Computed values

crystal; symmetry; case; method; result
orthorhombic KO; Cmce, no. 64; -; rSCAN; "E_onset (α = 10 μm⁻¹) 3.784 eV; reflectance R at λ = 589 nm 6.057 %; refractive index at 589 nm 1.653; imaginary refractive index (589 nm) 0.000; refractive index at 193 nm 1.879; imaginary refractive index (193 nm) 0.171"
orthorhombic Mn2FeNi; Cmmm, no. 65; -; PET-OMat-S (machine-learned potential); E_f 0.03 eV/atom
monoclinic MgZnSbN3; Cm, no. 8; superlattice period 1 + 1; HSE06; harmonic average of the effective mass of holes over crystal directions 0.555 m_0
orthorhombic CuNiO2; Pmmm, no. 47; superlattice period 3 + 3; HSE06; cell volume per atom 10.3 Å³ per atom
ZnGa2Se2S2; P-42m; 2 + 2 superlattice; PET-OMAD-S (machine-learned potential); E_f -0.67 eV/atom
monoclinic K2CeI5Br; Cm, no. 8; -; MACE-MPA-0+D3(BJ) (machine-learned potential); highest zone-center phonon frequency of the computed cell 184.7 cm-1
monoclinic HfZrSn2S8; P2/m, no. 10; superlattice period 1 + 1; r2SCAN+rVV10; electron effective mass m* 0.43 m_0
monoclinic CsKAu2Cl8; C2, no. 5; superlattice period 1 + 1; PET-OMAD-S+D3(BJ) (machine-learned potential); bulk modulus K 15 GPa